Y4AsBi3 (space group Cmmm) by PBEsol => calculated band gap 0.00 eV
barium oxide (space group P63/mmc) by rigid-ion Morse (force field) => volume 25.9 Å³ per atom
Ta2IrCo3 (space group R-3m) by HSE06 => net magnetic moment 1.05 μB per atom
D022-type trinickel aluminide by PBEsol => density 7.700 g/cm³, mean distance to the nearest neighbour 2.468 Å, lattice constant a 3.604 Å, lattice constant c 6.743 Å, mean distance from the Ni site to its 8 nearest neighbours 2.468 Å [experiment: Ni3Al (L12, Pm-3m): density = 7.4 g/cm³]
Mg2ZnCd3Se4Te2 (space group Cm) by r²SCAN+rVV10 => formation energy -0.82 eV per atom
HfNbN2 (space group P-3m1) by OFR2 (remark: doubtful: it includes the strain energy of another functional's geometry) => formation energy -1.65 eV per atom
V3Ta2NbC6 (space group P-3m1) by r2SCAN => volume 10.1 Å³ per atom
Cs2LiAlCl6 (space group Fm-3m) by vdW-DF-cx => shear modulus (Hill average) 18.17 GPa, Young's modulus (Hill average) 45.17 GPa, elastic constant C11 48.25 GPa, elastic constant C12 19.87 GPa, elastic constant C44 21.43 GPa
FeMn4 (space group I4/m) by MEAM (force field) (remark: not the ground state) => shear modulus (Hill average) 41.36 GPa, Young's modulus (Hill average) 112.9 GPa, elastic constant C11 184.6 GPa, elastic constant C12 110.5 GPa, elastic constant C13 124.4 GPa, elastic constant C33 170.4 GPa
anti-K2NiF4-type Ca4Bi2O, strained +1.5% in shear between [100] and [001] by r2SCAN (remark: without LO-TO splitting) => highest zone-center phonon frequency 316 cm⁻¹
BaCoCuP2 (space group I-4m2) by vdW-DF2 => volume 20.6 Å³ per atom
La2ZnSn (space group Pmm2) by optB88-vdW (remark: doubtful: it includes the strain energy of another functional's geometry) => formation energy -0.54 eV per atom
ScTaO4 (space group P21/c) by G0W0+BSE => binding energy of the lowest direct exciton 0.474 eV, refractive index at 589 nm with excitons 2.207
Al3N2P (space group I-4m2) by N12 => calculated band gap 0.27 eV
Ti2Pt2SnSi (space group R3m) by r2SCAN => volume 18.3 Å³ per atom
GeBi4Te7 (space group P-3m1), [11-20] axis strained by -2.4%, remaining dimensions unchanged by DD-r²SCANH => calculated band gap 0.77 eV [experiment: unstrained GeBi4Te7 (P-3m1): band gap = 0.21 eV (electrical resistivity)]